Calculated properties

compound  symmetry  case  theory  remark  result
La₂GeS₅  Pbam, No. 55  neutral sulfur interstitial (Sᵢ), calculated in a cell of 32 atoms  M06-2X  -  calculated max. energy gap near E_F 2.845 eV; calculated HOMO-LUMO gap 2.845 eV
FeCoPt₂  Cm, No. 8  (010) facet, film thickness 5.4 Å  vdW-DF-cx  -  work function Φ 4.7 eV
Sc₄SiTe₃  I4/mmm, No. 139  tellurium-site iodine (I_Te) (site 1 of 2), 1 out of 15  HISS  -  average DOS within approximately ±0.4 eV of the Fermi level 0.357 states/eV per atom
NbPtGe  P6̄m2, No. 187  (112̄0) facet, film thickness 8.6 Å  HSE06  -  average DOS within approximately ±0.2 eV of the Fermi level 0.399 states/eV per atom
AlB2-type YSi₂  -  yttrium-site silver (Ag_Y), 1 out of 8  PBEsol  -  average DOS within approximately ±0.4 eV of the Fermi level 0.486 states/eV per atom
Ta₂V₃Sn  P6₃/mmc, No. 194  tin-site gallium (Ga_Sn), x_Ga = 25%  HSE06  -  average DOS within approximately ±0.4 eV of the Fermi level 0.803 states/eV per atom
NbPd5Zn  P4/mmm  neutral Pd-on-Zn antisite, 28-atom cell  r2SCAN  -  mean outward NN displacement Δr around the defect 0.048 Å; largest displacement magnitude among host-lattice atoms 0.050 Å
NiCo₂Ge₂  P6̄m2, No. 187  -  PBEsol+DMFT  not the ground state  largest local d moment surviving at long times in the paramagnet 0.462 Bohr magnetons; max. d-shell μ_inst 1.481 Bohr magnetons; QP mass enhancement 1.764
TiRh₆Al₅  Cmmm, No. 65  (010) facet, film thickness 6.3 Å  r2SCAN  -  γ_surf 2.0 J m⁻²
KSrBr₃  Cmcm, No. 63  (100) facet, film thickness 8.8 Å  SevenNet-l3i5 (machine-learned potential)  -  γ_surf 0.2 J m⁻²
Pd₂GeSi  P4mm, No. 99  palladium-site silver (Ag_Pd) (10-fold site), 1 out of 16  vdW-DF3-opt1  doubtful: it includes the strain energy of another functional's geometry  substitution energy 1.8 eV
CaMgGe  Pnma, No. 62  (100) facet, film thickness 7.4 Å  r2SCAN+rVV10  -  γ_surf 1.0 J m⁻²
LuAlB₂O₆  R3̄, No. 148  oxygen-site nitrogen (N_O), 1 out of 24  r2SCAN  -  net μ_spin per cell 1 Bohr magnetons; largest local magnetic moment (spin contribution) 0.490 Bohr magnetons
Pb4SnSeTe4  I4mm  (110) surface, 9.5 Å film  PBEsol  -  γ_surf 0.2 J m⁻²
Sr₂CaI₆  C2/m, No. 12  two-dimensional crystal, 1L  PET-MAD-S 1.6+D3(BJ) (machine-learned potential)  -  formation energy per atom -2.1 eV atom⁻¹
Nb5Ni  -  (010) film, about 13 Å thick ({110} on the underlying cubic axes), with V for the outermost Nb  PBEsol  -  work function Φ 4.5 eV